First-principles data

Q: What does PBE+D3 give for In6SbAs2P3 in P31m, no. 157 (remark: doubtful: it includes the strain energy of another functional's geometry)?
A: The formation energy from the elements is -0.19 eV atom⁻¹.

Task: estimate the DFT (PBE) result for the (010) surface of CdBiO2Br in P21/m (6.3 Å film).
Answer: VBM depth below vacuum 5.83 eV

Task: estimate the DFT (PBE) result for neutral O at an interstitial site (O_i) in alpha-germanium(II) telluride (32-atom supercell).
Answer: maximum host-atom displacement 0.492 angstrom

Task: estimate the DFT (PBE) result for Ca2WSeO8 in I-4.
Answer: crystal density 4.915 g/cm3, mean NN distance 1.863 angstrom, cell parameter a 5.223 angstrom, cell parameter along the c axis 11.67 angstrom, average bond length from Se to its 4 closest atoms 1.682 angstrom and average bond length from W to its 4 closest atoms 1.808 angstrom

Task: estimate the HSEsol result for TiSn2GeO8 in P-1.
Answer: theoretical energy band gap 3.59 eV

Task: estimate the PBE+D4 result for a neutral In monovacancy (V_In) (site 1 of 2) in In2GaAlO6 in R3, no. 146 (40-atom supercell).
Answer: total spin magnetic moment of the cell 3 μ_B and largest local magnetic moment (spin contribution) 0.540 μ_B

Task: estimate the WC result for a two-dimensional (2D) nanosheet of AlBN2.
Answer: theoretical energy band gap 3.36 eV

Q: What does rVV10 give for NbMo2(0001) in P-3m1, no. 164 (11.2 Å slab)?
A: The E_vac − E_F is 4.19 eV.